Crystal  System  Functional  Remark  Zr 3d5/2 core ionization energy (relative to the vacuum level of the surface with no adsorbate, calibrated using one experimental peak) [eV]
clean m-ZrO2(-111)  surface Zr atom (bonded to 6 O, and to F of the adsorbate; 1.2 Å below the adsorbate-free surface's top heavy atom) beside intact adsorbed CF4, coverage 0.75 per nm²  PBEsol ΔSCF on r²SCAN+rVV10 geometries  its lab check passed, but had no case like this; its calibration, in a metal, may not carry over; less sure for a transition metal in a compound  186.61